- Ti3Mn2Hg in P4/mmm: r²SCAN highest magnetic moment on any atom 2.89 μB, magnetization 0.00 T, abs((N_↑ − N_↓)/(N_↑ + N_↓)) at E_F 0.00 %, energy gain of the FM state over the most stable alternative spin configuration -43 meV per magnetic atom
- RbCu2I3 in Cmcm: derived from the RPA on the volume (on r2SCAN's orbitals) mass density ρ within the random phase approximation (RPA) 4.949 g/cm^3
- CaCoLaNbO6 in Pc: r²SCAN ρ 5.75 g/cm^3, formation energy ΔE_cp relative to the most competing phases 12 meV per atom, cohesive energy 6.36 eV/atom
- AlHfMo in Amm2: r²SCAN total magnetic moment per atom 0.00 Bohr magnetons per atom
- L12 FePt3: r2SCAN+DMFT at 600 K with a fixed double counting DMFT magnetic-ion character of the band-edge states (lesser of the two edge values, 0 if there is no gap or a broad band defines it) 0.00 %, DMFT average long-lived local moment per Fe atom 2.86 μB
- HfN4Zr2 in Cmcm: HSE mean atomic volume 12.0 Å3/atom
- As5BrCa8 in I-4, light: lamp, lifetime: 1, gap: HSE06, bands: semilocal, shift: -0.47: HSE06, with r2SCAN's spin-orbit correction and a shift set by hand (remark: with an input set by hand) calculated absorber band gap in the cell 1.58 eV
- B2 OSr(211) slab: r²SCAN (remark: perhaps lowered by a distortion) E_surf 0.51 J/m2
- Cr2V3(001) slab in I4/mmm: r²SCAN vacuum work function 3.39 eV
- Ir2Zr in Fd-3m: r²SCAN G-modulus 135 GPa, elastic modulus (E) 346 GPa
- MnAu7 in I4/mmm: r²SCAN (remark: the magnetic order is undecided) highest magnetic moment on any atom 4.35 μB, magnetization 0.38 T, abs((N_↑ − N_↓)/(N_↑ + N_↓)) at E_F 1 %, energy gain of the FM state over the most stable alternative spin configuration 3 meV per magnetic atom
- C5MoZr4 in R-3m: r²SCAN bulk modulus B 252 GPa
- Nb4O11Sr4 in P4/mmm: r²SCAN G-modulus 83 GPa, elastic modulus (E) 214 GPa
- Mn5Co3 in P4/mmm: r²SCAN formation enthalpy -0.19 eV/atom
- DyGe2Ir in Immm: r2SCAN+rVV10 bulk modulus B 140 GPa
- zinc-blende MgTe: r2SCAN+rVV10 G-modulus 13.1 GPa, elastic modulus (E) 35.3 GPa